| Compound | Symmetry | Case | Functional | Surface energy [J/m²] |
|---|---|---|---|---|
| Ga₂AlTe₃ | C2/m | (20-1) surface | r2SCAN | 0.03 |